DFT (PBEsol) gives Fe5Al3 in Im-3m (ε_biax = -1% in the (001) plane) a DOS near E_F (about ±0.2 eV) of 0.951 states/eV per atom, a degree of spin polarisation around E_F of -43.42 %, a maximum local spin moment of 2.112 μ_B, a magnetocrystalline anisotropy energy E_MCA (positive favors an easy axis) of -0.009 meV atom⁻¹, a MAE per unit volume (positive for easy-axis anisotropy) of -0.126 MJ/m³ and an orbital magnetic moment μ_L of the most magnetic species of 0.031 μ_B.